Computed values

[CCSD(T)//ωB97X-D3(BJ)] gas-phase dissociative ionization e⁻ + MoCl2(OEt) → MoCl(OEt) + Cl⁺ + 2 e⁻ (remark: not checked against measurements): 0 K thermochemical limit for the reaction = 17.11 eV